DFT results

* gaseous PCl2(OiPr): PBE0-D3(BJ) μ 2.45 D, HOMO level -7.87 eV, calculated HOMO-LUMO energy gap 7.03 eV, E_ZPE 269.7 kJ/mol, entropy at 298 K and standard pressure 395 J/(mol K), harmonic IR peak position of the most intense band 1028 cm-1
* gaseous ZrCl2(NMe2)2: PBE0-D3(BJ) μ 4.01 D, HOMO level -6.83 eV, calculated HOMO-LUMO energy gap 5.68 eV, E_ZPE 434.2 kJ/mol, entropy at 298 K and standard pressure 510 J/(mol K), harmonic IR peak position of the most intense band 2988 cm-1